DFT results

Task: estimate the r²SCAN result for the (113) surface of Co2Rh2Be3Si (P-4m2) (no spin).
Answer: surface energy σ 2.79 J/m^2

Task: estimate the r2SCAN+rVV10 with HSE06 band edges result for P63/mmc AuSn(0001) on I-42d CuAlS2(110) (remark: this method failed a lab check: a barrier's change between two metals on one substrate).
Answer: electron barrier height 1.96 eV and hole barrier height 1.18 eV

Q: What does r2SCAN+rVV10 give for an aluminum(111)/lanthanum oxysulfide (0001) stack, lattice match 4 (remark: this method failed a lab check: work of separation)?
A: The work of interfacial separation is 0.971 J/m^2.

Task: estimate the r2SCAN with HSE06 band edges result for Hf3Pt on amorphous HfO2 (remark: a learned potential made the glass; doubtful).
Answer: hole barrier height 4.47 eV

Q: What does r2SCAN+rVV10 with HSE06 band edges give for bismuth indate (110)/neodymium diselenide (100) (remark: 4f levels left out)?
A: The ΔEv (BiInO3 relative to NdSe2) is -2.12 eV and the ΔEc (BiInO3 relative to NdSe2) is 1.27 eV.

Q: What does r²SCAN give for a (10-12)-oriented surface of Zr3MgN (P3m1)?
A: The surface energy σ is 1.38 J/m^2.

Task: estimate the r2SCAN+rVV10 result for CrV2C3 (P-6m2) (partner: Ru(0001)).
Answer: r2SCAN+rVV10 work of adhesion Wad with Ru(0001) 5.04 J/m^2 and wetting ratio Wad/2γ with Ru(0001) (r²SCAN+rVV10) 0.78

Q: What does r2SCAN+rVV10 with HSE06 band edges give for molybdenum trioxide (100)/magnesium telluride (11-20)?
A: The ΔEv (MoO3 relative to MgTe) is -2.83 eV and the ΔEc (MoO3 relative to MgTe) is -2.74 eV.

Q: What does r2SCAN+rVV10 give for a tungsten trioxide (001)/triclinic HZO(001) [baddeleyite (001)] stack?
A: The work of interfacial separation is 1.08 J/m^2, the minimum interfacial distance is 2.09 Å and the interface dipole potential is -0.392 eV.

Task: estimate the r2SCAN+rVV10 result for a Bi2MoO6(100)/Bi2TeO6(010) stack, lattice match 2.
Answer: work of interfacial separation 1.87 J/m^2, minimum interfacial distance 1.93 Å and interface dipole potential -0.0273 eV

Q: What does r²SCAN give for Ruddlesden-Popper Al2La2SrO7?
A: The mass per unit volume is 6.09 g/cc, the energy relative to competing phases is 8 meV per atom and the cohesive energy is 6.57 eV per atom.

Q: What does r2SCAN+rVV10 give for Fm-3m LiF(100) on P63/mmc CuAlO2(10-10)?
A: The work of interfacial separation is 0.592 J/m^2, the minimum interfacial distance is 1.86 Å and the interface dipole potential is -1.77 eV.

Task: estimate the r2SCAN+rVV10 with HSE06 band edges result for Fm-3m Ir(100) on Pm-3m BaSnO3(100) (remark: this method failed a lab check: a barrier's change between two metals on one substrate).
Answer: electron barrier height -0.601 eV and hole barrier height 3.19 eV

Task: estimate the r2SCAN+rVV10 result for a sodium chloride (100)/tantalum(V) nitride (001) stack.
Answer: work of interfacial separation 0.672 J/m^2, minimum interfacial distance 2.37 Å and interface dipole potential -0.338 eV

Q: What does r2SCAN+rVV10 give for Fm-3m Li2O(111) on P63mc GaN(0001)A?
A: The work of interfacial separation is 2.33 J/m^2, the minimum interfacial distance is 1.86 Å and the interface dipole potential is -2.04 eV.

Q: What does r2SCAN with hybrid band edges give for the a-ZrO2–4H-SiC interface (remark: a learned potential made the glass)?
A: The ΔEv (4H-SiC relative to ZrO2) is 2.04 eV.

Task: estimate the r2SCAN with HSE06 band edges result for barium on a-Al2O3 (remark: a learned potential made the glass; doubtful).
Answer: hole barrier height 5.02 eV

Q: What does GGA-PBEsol give for Al6ZnNi3 (P-3m1)?
A: The atomic volume is 14.0 Å^3/atom.

Q: What does r2SCAN+rVV10 with HSE06 band edges give for titanium dioxide (112) [I41/amd]/cadmium diphosphide (100)?
A: The ΔEv (TiO2 relative to CdP2) is -3.06 eV and the ΔEc (TiO2 relative to CdP2) is -1.59 eV.

Task: estimate the r2SCAN+rVV10 result for P42/mnm RuO2(110) on P42/mnm SnO2(100) (remark: this method failed a lab check: work of separation).
Answer: work of interfacial separation 0.664 J/m^2

Q: What does r2SCAN with HSE06 band edges give for IrPd on a-HfO2 (remark: a learned potential made the glass; doubtful)?
A: The hole barrier height is 3.13 eV.

Task: estimate the HSE06 + spin-orbit coupling result for the ZnCdSe (Zn fraction 0.5)–ZnMgSe (Zn fraction 0.5) heterointerface, pseudomorphic on InP(001).
Answer: ΔEc (Zn0.5Mg0.5Se relative to Zn0.5Cd0.5Se) 0.655 eV, ΔEv (Zn0.5Cd0.5Se relative to Zn0.5Mg0.5Se) 0.358 eV, theoretical bandgap of Zn0.5Cd0.5Se 1.75 eV and theoretical bandgap of Zn0.5Mg0.5Se 2.76 eV

Q: What does r2SCAN+rVV10 give for a zirconium trisulfide (001)/lutetium oxide (110) stack?
A: The work of interfacial separation is 0.549 J/m^2, the minimum interfacial distance is 2.90 Å and the interface dipole potential is 0.0223 eV.

Task: estimate the r2SCAN+rVV10 result for a tantalum dioxide (100)/neodymium monotelluride (100) stack.
Answer: work of interfacial separation 0.978 J/m^2, minimum interfacial distance 2.23 Å and contact potential Vc 1.32 eV